Calculated properties

DFT-PBE gives Co9Rh2Ir in P-62m, no. 189 a net magnetization of 1.41 Bohr magnetons per atom.
DFT-PBEsol gives a (111) thin film of NiFe3 (about 8 Å thick, with Mo for the outermost Fe) a net magnetization of 0.52 Bohr magnetons per atom.
optB88-vdW predicts that the (10-10) surface plane of NiCo in R-3m, no. 166 (3.5 Å film) has a net magnetization of 1.28 Bohr magnetons per atom.
DFT (LDA) gives Fe2CdSb2P6O24 in R-3, no. 148 a net magnetization of 0.29 Bohr magnetons per atom.
DFT-PBEsol predicts that Ni2PrB2C in I4/mmm, no. 139 has a net magnetization of 0.35 Bohr magnetons per atom.
r2SCAN+rVV10 gives the (1 1 0) surface plane of Heusler Ni2MnSb in Fm-3m, no. 225 (4.2 Å film) a net magnetization of 1.29 Bohr magnetons per atom.
DFT-PBEsol gives the (1 1 0) surface plane of AlCuCo in F-43m, no. 216 (7.7 Å film) a net magnetization of 0.48 Bohr magnetons per atom.
DFT-PBE gives the (1 1 0) surface plane of L10 FeNi (7.1 Å film) a net magnetization of 1.69 Bohr magnetons per atom.
DFT-PBEsol predicts that the (10-10) surface plane of CrTi2N3 in P-3m1, no. 164 (7.7 Å film) has a net magnetization of 0.18 Bohr magnetons per atom.
DFT-PBEsol gives a (001) thin film of chromium (Cr) (about 10 Å thick, with Fe for the outermost Cr) (remark: doubtful) a net magnetization of 0.50 Bohr magnetons per atom.
DFT-PBE predicts that the (0 1 0) surface plane of Ni2Pt in P21/m, no. 11 (4.0 Å film) has a net magnetization of 0.73 Bohr magnetons per atom.
DFT (LDA) gives the (1 1 0) surface plane of B2 ZnTm (4.9 Å film) a net magnetization of 0.57 Bohr magnetons per atom.
PBE+D3(BJ) gives a sheet of VOBr in Pmmn (2 layers) a net magnetization of 0.67 Bohr magnetons per atom.
DFT (LDA) predicts that MnPSe3 in C2/m (remark: not the ground state) has a net magnetization of 0.97 Bohr magnetons per atom.
WC gives Ni2W7Fe in Amm2, no. 38 a net magnetization of 0.20 Bohr magnetons per atom.
DFT-PBEsol gives the (001) surface of orthorhombic MnP in Pnma (11.7 Å film) a net magnetization of 0.84 Bohr magnetons per atom.